At the PBE0-D3(BJ) level, gaseous ScCp2(NHMe) shows a r_min(Sc–C), centre to ligand of 2.463 Å, a longest center-to-ligand Sc-C distance of 2.495 Å, a Sc-N internuclear separation (center-ligand) of 2.005 Å, an IAO atomic charge at the Sc centre of 1.28 e and a Bader charge of the central Sc atom of 1.85 e.